First-principles data

r2SCAN with HSE06 band edges predicts that the interface between Ni4B3 and ZnSe(001) (remark: this method failed its lab check) has an electron barrier height of 1.04 eV and a hole barrier height of 1.25 eV.

r2SCAN with HSE06 band edges gives the interface between Pb and GaAs(100) (remark: this method failed a lab check: a barrier's change between two contacts on one III–V crystal; this method failed a lab check: a barrier's change between two nitrides or other such compounds on Si or Ge) an electron barrier height of 1.01 eV and a hole barrier height of 0.21 eV. Measurements on Pb on GaAs find a Schottky barrier for electrons of 0.91 eV (single crystal, (100) face, n-type, clean surface, C/V) and a Schottky barrier for holes of 0.52 eV (single crystal, (100) face, p-type, I-V).

r2SCAN with HSE06 band edges gives Ni3Sn4 on AlN(0001) (remark: this method failed its lab check) an electron barrier height of 2.49 eV and a hole barrier height of 3.11 eV.

r2SCAN+rVV10 with HSE06 band edges predicts that Ag2ZnSiS4(010) covered by Y2BiO2(001) (remark: this method failed a lab check: a barrier's change between two metals on one substrate) has an electron barrier height of 0.25 eV and a hole barrier height of 2.73 eV.

r2SCAN with HSE06 band edges gives the interface between PtSi and Si(110) (remark: this method failed its lab check) an electron barrier height of 0.71 eV and a hole barrier height of 0.41 eV. As measured, PtSi on Si has a Schottky barrier for electrons of 0.84 eV and a Schottky barrier for holes of 0.21 eV ((001) face, laterally homogeneous, image-force corrected, I/V).

r2SCAN with hybrid band edges, after melting in r2SCAN predicts that amorphous Sc2O3 on Ge (remark: this method failed its lab check) has an electron barrier from Ge into Sc2O3 of 2.434 eV and a hole barrier from Ge into Sc2O3 of 2.725 eV.

r2SCAN with HSE06 band edges predicts that the interface between ScPd3 and GaN(0001) (remark: this method failed its lab check) has an electron barrier height of 1.76 eV and a hole barrier height of 1.40 eV.

r2SCAN with hybrid band edges gives amorphous Si0.8P0.2O2.1 on GaN (remark: a learned potential made the glass; this method failed a lab check: barrier for electrons) an electron barrier from GaN into Si0.8P0.2O2.1 of 3.852 eV.

r2SCAN with HSE06 band edges gives the interface between HfZn2 and ZnO(0001) (remark: this method failed its lab check) an electron barrier height of -0.89 eV and a hole barrier height of 3.39 eV.

r2SCAN with HSE06 band edges gives the interface between Sr and 6H-SiC(000-1) (remark: this method failed its lab check) an electron barrier height of 2.63 eV and a hole barrier height of 0.28 eV.

r2SCAN with hybrid band edges gives amorphous LaTaO4 on 4H-SiC (remark: a learned potential made the glass; this method failed a lab check: barrier for electrons) an electron barrier from 4H-SiC into LaTaO4 of 0.462 eV.

r2SCAN with HSE06 band edges predicts that Fe2B on 4H-SiC(000-1) (remark: this method failed its lab check) has an electron barrier height of 1.23 eV and a hole barrier height of 1.91 eV.